HSE gives a W atom occupying an In lattice site complexed with an In vacancy in bixbyite In2O3 (charge +1, spin 1/2, on the In site with 6 O at a mean 2.18 Å and the In site with 6 O at a mean 2.19 Å, about C1 symmetry, nucleus: W with 6 O at 1.78 to 2.15 Å, part of the defect, 5.44 Å from the atom with the most spin) (remark: transition-metal guests' couplings missed their lab check; this charge is never the stable one; the PAW potential made test molecules' isotropic parts too large; the isotropic part lacks core polarization; in a test radical the isotropic part was over 25% off the all-electron value) an A_iso(¹⁸³W) of -0.01 MHz. DD-PBE0 on HSE06 geometries predicts that a W atom occupying a Ga lattice site in β-Ga2O3 (charge +1, spin 1, on the Ga site with 6 O at a mean 2.00 Å, about C1 symmetry, nucleus: W with 6 O at 1.95 to 2.11 Å, part of the defect and with the most spin) (remark: transition-metal guests' couplings missed their lab check; much of the isotropic part may be the PAW potential's error; the PAW potential made test molecules' isotropic parts too large; the orbital term is left out, and may be large; the isotropic part lacks core polarization) has an A_iso(¹⁸³W) of -183 MHz.